First-principles data

An In atom (bonded to 5 O at 2.10 to 2.24 Å) in amorphous In-Ga mixed oxide with a molar In-to-Ga ratio of 3:1 (defect-free, quenched sample 2) was studied in LAK on r²SCAN geometries (remark: such values missed their lab check, which had only other elements; a learned potential made the glass), where its nuclear quadrupole interaction constant C_Q(¹¹⁵In) equals 266 MHz.
An In atom (bonded to 5 O; 3.65 Å from the defect) at an O vacancy holding one H (charge -1; as H on metal; the missing O was bonded to 3 In and 1 Zn; nearest metals Zn at 1.8 Å, In at 1.8 Å, In at 2.2 Å, Zn at 2.9 Å and In at 3.2 Å) in amorphous In-Zn mixed oxide with a molar In-to-Zn ratio of 2:1 was studied in HSE06 on r²SCAN geometries (remark: such values missed their lab check, which had only other elements; a learned potential made the glass; it may ionize in a larger cell; metals trap two of the electrons, and in HSE06 such forms are almost never as stable as charge +1), where its nuclear quadrupole interaction constant C_Q(¹¹⁵In) equals 214 MHz.
Within r2SCAN, an In atom (bonded to 4 O; to 5 O without the defect; 2.54 Å from the defect) at an O vacancy holding one H (charge +1; as H on metal; the missing O was bonded to 4 In; nearest metals In at 2.2 Å, In at 2.3 Å, In at 2.5 Å, In at 2.5 Å and Ga at 3.5 Å) in amorphous InGaZnO4 of low density (5.53 g/cm³) (remark: such values missed their lab check, which had only other elements; a learned potential made the glass) is found to have a nuclear quadrupole interaction constant C_Q(¹¹⁵In) of 289 MHz and an EFG asymmetry parameter η of 0.11.
An In atom (bonded to 6 O; 3.96 Å from the defect) at interstitial H (charge -1; as a hydroxyl; nearest metals Zn at 2.3 Å, Zn at 2.3 Å, In at 2.5 Å, Zn at 2.6 Å and Zn at 2.6 Å) in amorphous In-Zn oxide (In:Zn = 1:5) was studied in HSE06 on r²SCAN geometries (remark: such values missed their lab check, which had only other elements; a learned potential made the glass; it may ionize in a larger cell; metals trap two of the electrons, and in HSE06 such forms are almost never as stable as charge +1; includes a lasting rearrangement of the glass), where its nuclear quadrupole interaction constant C_Q(¹¹⁵In) equals 213 MHz.
Within LAK on r²SCAN geometries, an In atom (bonded to 6 O; 3.12 Å from the defect) at interstitial H (charge -1; as a hydroxyl; nearest metals In at 2.7 Å, In at 2.8 Å, In at 2.9 Å, In at 3.0 Å and Zn at 3.1 Å) in amorphous In-Ga-Zn oxide (In:Ga:Zn = 3:1:1) (remark: such values missed their lab check, which had only other elements; a learned potential made the glass; metals trap two of the electrons, and in HSE06 such forms are almost never as stable as charge +1; includes a lasting rearrangement of the glass) is found to have a nuclear quadrupole interaction constant C_Q(¹¹⁵In) of 198 MHz.
Within HSE06 on r²SCAN geometries, an In atom (bonded to 6 O at 2.13 to 2.58 Å) in amorphous In-Ga mixed oxide with a molar In-to-Ga ratio of 1:1 (defect-free, quenched sample 3) (remark: such values missed their lab check, which had only other elements; a learned potential made the glass) is found to have a nuclear quadrupole interaction constant C_Q(¹¹⁵In) of 266 MHz.
Within LAK on r²SCAN geometries, an In atom (bonded to 6 O at 2.10 to 2.33 Å) in In-Ga-Zn oxide (amorphous, 2:2:1 metal atomic ratio) (defect-free, quenched sample 3) (remark: such values missed their lab check, which had only other elements; a learned potential made the glass) is found to have a nuclear quadrupole interaction constant C_Q(¹¹⁵In) of -151 MHz.
Within HSE06 on r²SCAN geometries, an In atom (neighbours O at 2.06, 2.07, 2.07 and 2.13 Å; nearest metal In at 3.24 Å; 2.23 Å from the defect) at an O vacancy (charge +2; the missing O was bonded to 3 In; nearest metals In at 2.2 Å, In at 2.5 Å, Ga at 2.7 Å, Zn at 2.7 Å and Zn at 2.8 Å) in In-Ga-Zn oxide (amorphous, 2:1:1 metal atomic ratio) (remark: such values missed their lab check, which had only other elements; a learned potential made the glass; includes a lasting rearrangement of the glass) is found to have a nuclear quadrupole interaction constant C_Q(¹¹⁵In) of 238 MHz and an EFG asymmetry parameter η of 0.81.